{"formula": "K2PuBr4Cl2", "sg": "C2/m", "xc": "r2SCAN+U", "K-site Vzz [×10²¹ V/m²]": -1.03, "K-site field-gradient asymmetry parameter": 0.17, "absolute value of eQV_zz/h at the potassium nucleus [MHz]": 1.50, "highest zero-field quadrupole resonance frequency of the K nuclei [MHz]": 0.755, "Br-site Vzz [×10²¹ V/m²]": 9.67, "Br-site field-gradient asymmetry parameter": 0.41}
{"formula": "Sc4CuAuC2", "sg": "P-6m2", "xc": "r²SCAN", "Cu-site Vzz [×10²¹ V/m²]": 2.87, "Cu-site field-gradient asymmetry parameter": 0.00, "absolute value of eQV_zz/h at the copper nucleus [MHz]": 15.3, "highest zero-field quadrupole resonance frequency of the Cu nuclei [MHz]": 7.63, "C-site Vzz [×10²¹ V/m²]": 0.69, "C-site field-gradient asymmetry parameter": 0.00}